First-principles data

iron monoselenide (space group Fm-3m) was studied in DFT-r2SCAN (remark: not the ground state), where its total magnetic moment per atom equals 1.91 μB per atom.
Within DFT-PBEsol, cubic perovskite RbZnF3 (space group Pm-3m) (+0.75% shear strain between [110] and [001]) is found to have an energy difference ΔE with respect to the unstrained lattice of 0.090 meV/atom and a τ of 0.286 GPa.
lithium metagallate (space group Cmmm) was studied in DFT-PBE, where its mass density equals 3.895 g cm⁻³, its ⟨d_NN⟩ equals 1.895 Å, its length of lattice vector a equals 7.689 Å, its unit-cell parameter b equals 7.752 Å, its cell parameter along the c axis equals 3.109 Å and its mean Li-site bond distance (CN = 4) equals 1.970 Å. In experiments on LiGaO2 (orthorhombic, class 2mm, Pna21), the density is 4.19 g/cm³.
Mn2CdMgO4 (space group Pm) was studied in DFT-PBE, where its density of states N(E) averaged over approximately E_F ± 0.2 eV equals 0.098 states/eV per atom, its spin polarization ratio near the Fermi energy equals 72.16 % and its largest local magnetic moment (spin contribution) equals 4.560 μ_B.
ZnSn2O3 (space group Cmm2) was studied in SevenNet-0 (machine-learned potential) (remark: doubtful: it relaxed to a cell whose proportions differ from the given one's by over 8%), where its ΔE_f equals -1.25 eV atom⁻¹.
Within DFT-PBEsol, NiPdCo2 (space group R-3m) (biaxially strained by -3% in the (0001) plane, cell otherwise fixed) is found to have a total magnetic moment per atom of 1.02 μB per atom.
Within DFT-PBE, TiCuRbN2 (space group P-4m2) ((110) in-plane biaxial strain of -0.8%) is found to have a calculated minimum direct energy gap of 1.292 eV.
Within MACE-MPA-0 (machine-learned potential), Zn3Mg4O7 (space group C2/m) (ordered C2/m structure with 52% unlike-atom pairs) is found to have a bulk modulus B_0 of 161 GPa.
GeBiSbSe4 (space group R3m) was studied in DFT (LDA), where its calculated band gap equals 0.00 eV.
Cu3CsS2 (space group P-3m1) was studied in MS2, where its directional harmonic mean hole mass ⟨1/m_h*⟩⁻¹ equals 0.621 m_e.
Within DFT-PBE, Lu4PN3 (space group Pm-3m) is found to have a ΔE_f of -1.49 eV atom⁻¹.
Na2Li2AsBr (space group R3m) was studied in DFT-PBEsol (remark: doubtful: the gap is so narrow that the bands may be crossed or inverted), where its calculated band gap equals 0.02 eV.